Computed values

tetragonal Sn2Sr5Ge [No. 139] / r2SCAN / density 3.95 g/cm³ / energy above competing phases 297 meV/atom / cohesive energy 2.87 eV/atom / states at Fermi level 0.73 per eV per atom
orthorhombic Ga2ZnSiS6 [No. 43] / r2SCAN+rVV10 / density 3.38 g/cm³ / energy above competing phases 18 meV/atom / cohesive energy 3.94 eV/atom